Q: What does HSE06 give for ordered K1.5Rb0.5GeAs2 in No. 8 (ε_[100] = -1%, uniaxial)?
A: The theoretical minimum direct energy gap is 1.801 eV.

Task: estimate the r2SCAN result for Ag2CaSnCl6 in R3 (on the lattice of Ag2PbSnCl6).
Answer: theoretical minimum direct energy gap 3.621 eV